DFT results

monoclinic (P21/c) HfO2 with Si on 3.12% of the cation sites and Ce on 3.12% of the cation sites, stress-free, one quasi-random Hf30SiCeO64 cell | r2SCAN+rVV10 (remark: not checked against measurements) | ΔE relative to the polar Pca2_1 phase -35.8 meV per formula unit
monoclinic P21/c ZrO2 with 6.25% cation-site Ho doping and 1.56% of O sites vacant for charge compensation, stress-free, one quasi-random Zr30Ho2O63 cell | r2SCAN+rVV10 (remark: not checked against measurements) | ΔE relative to the polar Pca2_1 phase -25.8 meV per formula unit
non-polar orthorhombic (Pbcn) HfO2 with Al on 6.25% of the cation sites and Mo on 3.12% of the cation sites, stress-free, one quasi-random Hf29Al2MoO64 cell | DFT-PBEsol (remark: not checked against measurements) | ΔE relative to the polar Pca2_1 phase 28.5 meV per formula unit
P21/c-phase Hf0.5Zr0.5O2 with 3.12% of cation sites Al, 3.12% of cation sites Sc and 1.56% of O sites vacant to compensate charge, stress-free, one quasi-random Hf15Zr15AlScO63 cell | HSE06 on r2SCAN+rVV10 geometries (remark: not checked against measurements) | ΔE relative to the polar Pca2_1 phase -61.0 meV per formula unit